- RhNi3Mg4 (R-3m, rhombohedral): DFT-r2SCAN ħω_p (intraband, unscreened) 4.82 eV, energy of the lowest-lying plasmon 14.76 eV, plasmonic FOM (−Re ε/Im ε) at 633 nm 0.81, fraction of incident sunlight absorbed by an opaque specimen 35 %, visible light transmittance of a 10 nm film 37 %, spectral extent of optical hyperbolicity 0.00 eV